Computed values

| Crystal | Space group | System | Functional | Remark | Result |
|---|---|---|---|---|---|
| Cs2TeBr3Cl3 | Cm | - | DFT (PBEsol) | doubtful: it relaxed to a cell whose proportions differ from the given one's by over 8% | harmonic mean of the directional hole effective masses 1.542 m₀; G_VRH 6.16 GPa; Hill Young's modulus E_H 15.53 GPa; VRH Poisson's ratio 0.261; aggregate compressional wave velocity V_P 2.174 km s⁻¹ |
| NbAu3SeTe3 | R3m | - | DFT (r2SCAN) | - | harmonic mean of the directional hole effective masses 0.305 m₀ |
| Zn2SiGePAs3 | P1 | - | mBJ | - | harmonic mean of the directional hole effective masses 0.274 m₀ |
| Al5PAs4 | Imm2 | - | DFT (PBEsol) | - | harmonic mean of the directional hole effective masses 0.299 m₀; G_VRH 40.73 GPa; Hill Young's modulus E_H 103.5 GPa; VRH Poisson's ratio 0.270; estimated Vickers hardness (empirical correlation) 6.151 GPa |
| Na2InGaTe4 (sodium indium gallium telluride) | I-4 | - | DFT (r2SCAN) | - | harmonic mean of the directional hole effective masses 0.456 m₀ |
| TiPb2O6 (titanium lead oxide) | P-31m | - | r²SCAN+rVV10 | - | harmonic mean of the directional hole effective masses 0.835 m₀ |
| B1 cesium fluoride | - | +0.75% biaxial strain in the (001) plane | DFT (r2SCAN) | doubtful | harmonic mean of the directional hole effective masses 1.951 m₀ |
| Cs2PdO2 (cesium palladium oxide) | Cmc2_1 | - | HLE17 | - | harmonic mean of the directional hole effective masses 2.832 m₀ |
| Hg3PbSe4 | P-43m | - | DFT (PBEsol) | - | harmonic mean of the directional hole effective masses 1.435 m₀; G_VRH 5.99 GPa; Hill Young's modulus E_H 17.21 GPa; highest Gamma-point phonon wavenumber of the calculated cell 158.9 cm^-1; enthalpy of mixing ΔH_mix from the F-43m end members HgSe and PbSe 29.25 meV atom⁻¹; VRH Poisson's ratio 0.437 |
| SnSiO4 | P222_1 | - | AM05 | - | harmonic mean of the directional hole effective masses 2.663 m₀ |
| Ba4Sr2ZrO8 (barium strontium zirconium oxide) | I4/mmm | - | DFT (r2SCAN) | doubtful | harmonic mean of the directional hole effective masses 0.950 m₀ |
| BaPbF4 | P4/mmm | - | MS1 | - | harmonic mean of the directional hole effective masses 2.792 m₀ |
| LiNa3Cs2SbAs | Pm | - | DFT (LDA) | - | harmonic mean of the directional hole effective masses 0.840 m₀; G_VRH 7.64 GPa; Hill Young's modulus E_H 19.81 GPa; VRH Poisson's ratio 0.296; aggregate compressional wave velocity V_P 2.740 km s⁻¹ |
| IrTeI | P3m1 | - | rMGGAC | - | harmonic mean of the directional hole effective masses 1.191 m₀ |
| Na4H2O2BrCl | Pm | - | DFT (LDA) | doubtful | harmonic mean of the directional hole effective masses 1.019 m₀ |
| VAl2AsO8 | F-43m | - | AM05 | - | harmonic mean of the directional hole effective masses 1.588 m₀; enthalpy of mixing ΔH_mix from the Fd-3m end members AlVO4 and AlAsO4 -2.260 meV atom⁻¹ |